Simulation summary

tetragonal Li$_{2}$SrYF$_{8}$ (space group I$\bar{4}$, #82) by r²SCAN => saturation magnetization 0.075 T, degree of spin polarisation at the Fermi energy -100 %
La7Fe4C9 (space group C2/m) by r²SCAN => fractional change in magnetic moment per fractional change in volume 3.56, bulk modulus 92.1 GPa
hexagonal BaHgSn (space group P6$_{3}$/mmc, #194) by r²SCAN => elastic constant C$_{11}$ 88.3 GPa, elastic constant C$_{12}$ 26.6 GPa, elastic constant C$_{13}$ 18.8 GPa, elastic constant C$_{33}$ 44.1 GPa, elastic constant C$_{44}$ 22.3 GPa
Li3TcH6 (space group Pnnm) by r²SCAN => real dielectric function ε$_{1}$(633 nm) 3.4, imaginary part of the dielectric constant at a wavelength of 633 nm 2.1
tetragonal La$_{4}$Sb$_{2}$N (space group I4/mmm, #139) by r2SCAN+rVV10 => formation enthalpy -1.3 eV atom⁻¹
tetragonal FrKTe$_{4}$ (space group P4/mmm, #123) by r2SCAN+rVV10 => unscreened Drude plasma energy 6.60 eV, smallest principal Drude plasma energy ħω_p 0.24 eV, energy of the lowest plasmon mode 4.18 eV, width of the transparency window above the plasmon 0.38 eV, Q$_{LSP}$ (−ε′/ε″) at 633 nm 10, absorptance averaged over the solar spectrum in the opaque limit 32 %
orthorhombic Np$_{2}$SnF$_{11}$ (space group Ibam, #72), 237Np nuclear gamma resonance (NGR) spectrum by r²SCAN => isomer shift at Np nuclei (NpAl$_{2}$ standard) 16 mm/s
Mn(BF4)F (space group C2/c) by r2SCAN+U => modulus of elasticity in shear 14.1 GPa, Young's modulus 35.4 GPa, negative ratio of transverse to axial strain 0.26, theoretical density 2.91 g/cc, bulk modulus 17.8 GPa, universal anisotropy index A^U 4.9